Calculated properties

| formula | space group | system | theory | remark | result |
|---|---|---|---|---|---|
| 4H-SiC | - | migration of the iron interstitial, 2+ charge state | HSE06 | At the highest saddle the closed shell isn't the lowest electronic state; If the spin changes on the way, to 4 unpaired electrons, the barrier in r2SCAN could be as low as 2.48 eV; If the spin changes on the way, to 4 unpaired electrons, the barrier in HSE06 could be as low as 2.27 eV; If the spin changes on the way, to 2 unpaired electrons, the barrier in r2SCAN in the smaller cell could be as low as 2.63 eV | migration barrier (within the (0 0 1) plane) 3.42 eV |
| corundum Al2O3 | - | migration of the tantalum interstitial, 2+ charge state, unpaired electrons: 1 | HSE06 | - | migration barrier (along [0 0 1]) 2.84 eV |
| In5Te6 | C2/m | Te migration by the interstitial mechanism, path: the easiest | r2SCAN+rVV10 on a learned potential's paths | - | migration barrier 1.27 eV |
| bixbyite In2O3 | - | migration of the copper interstitial, 1+ charge state | RPA+ on r2SCAN's orbitals | this method missed its lab check | migration barrier (in all three dimensions) 0.34 eV |
| β-Ga2O3 | - | migration of the helium interstitial, neutral charge state | CCSD(T) embedded in RPA+ | this method missed its lab check | migration barrier (along [0 1 0]) 0.61 eV |
| cuprite Cu2O | - | migration of the arsenic interstitial, 1+ charge state | r2SCAN | The lowest form's or the saddle's largest moves, in the smaller cell and then in HSE06, add up to over 0.8 Å, so HSE06's value is less sure | migration barrier (in all three dimensions) 0.55 eV |
| orthorhombic Si2N2O | - | migration of the fluorine interstitial, 1- charge state | r2SCAN | - | migration barrier (along [0 0 1]) 0.97 eV; upper bound on the migration barrier (within the (1 0 0) plane) 1.99 eV |
| zincblende ZnS | - | migration of the helium interstitial, neutral charge state | HSE06 | this method missed its lab check | migration barrier (in all three dimensions) 0.69 eV |
| AlAs | - | migration of the ruthenium interstitial, 2+ charge state | r2SCAN | At the highest saddle the closed shell isn't the lowest electronic state; If the spin changes on the way, to 2 unpaired electrons, the barrier in r2SCAN in the smaller cell could be as low as 2.23 eV; If the spin changes on the way, to 4 unpaired electrons, the barrier in r2SCAN could be as low as 2.14 eV; If the spin changes on the way, to 4 unpaired electrons, the barrier in HSE06 could be as low as 2.14 eV | migration barrier (in all three dimensions) 2.38 eV |
| polar orthorhombic HfO2 | - | oxygen-vacancy-assisted migration of oxygen-site fluorine, 1+ charge state | RPA+ on HSE06's orbitals | At the highest saddle the closed shell isn't the lowest electronic state; If the spin changes on the way, to 2 unpaired electrons, the barrier in r2SCAN could be as low as 2.42 eV; If the spin changes on the way, to 2 unpaired electrons, the barrier in HSE06 could be as low as 2.57 eV; In r2SCAN, in the smaller cell, this record's own spin lies at only 1.73 eV at the highest saddle of the path with 2 unpaired electrons; this method missed its lab check | migration barrier (along [0 0 1]) 2.75 eV |
| ordered In0.5Al0.5As | R3m | aluminum vacancy diffusion, ion charge: 3, path: the easiest | HSE06 on a learned potential's paths | - | migration barrier 1.76 eV |
| GaP | - | migration of the hydrogen interstitial, 1+ charge state | RPA+ on HSE06's orbitals | - | migration barrier (in all three dimensions) 0.82 eV |